Simulation summary

Calculations on a single W adatom on Cu(111) with Mn in a quarter of its top layer with GGA-PBEsol (remark: functionals disagree on its spin; the added element's arrangement is assumed) yield a shortest distance to an Mn atom at the most stable adsorption site of 1.97 Å, an adsorption height at the most stable site, measured from the clean surface's topmost atom of 1.47 Å, a Bader charge in the ground-state adsorption site of 0.27 e and a magnitude of the Hirshfeld atomic spin population N↑ − N↓ of the adatom at the minimum-energy site of 0.78 μ_B.